Calculated properties

| Formula | System | Functional | Remark | Complexation free energy at 25 °C (reactant complex minus separated reactants) [kJ mol⁻¹] | Free energy barrier to Sn–O bond breaking measured from the isolated reactants at 25 °C [kJ mol⁻¹] | G(product complex) − G(separated reactants) at 25 °C [kJ mol⁻¹] |
|---|---|---|---|---|---|---|
| aqueous cleavage, by acid hydrolysis with H₃O⁺, of the Sn-O bond of SnF₃-OSi(OH)₃ in a cluster model of tin silicate | 3 further explicit waters, etchant at 1 mol/L, hydrolysis | ωB97M-V/SMD//B3LYP-D4 | this method missed its lab check; includes the metal's uptake of water; the metal may hold too few waters; forms with a further bridge, which can be much lower, were left out | -85.7 | -39.0 | -81.0 |